Calculated properties

## Cl diffusion along the Σ13 (320)[001] symmetric tilt grain boundary in fcc Cu
RPBE results
remark: the same calculation in r2SCAN missed its lab check
ΔE_sub of Cl relative to the most stable Cl state there: 0.25 eV
relative stability of the Cl_Cu–V_Cu pair (energy above the most stable Cl state there): 0.00 eV
energy of the Cl interstitial/interstitialcy relative to the lowest-energy Cl configuration there: 0.45 eV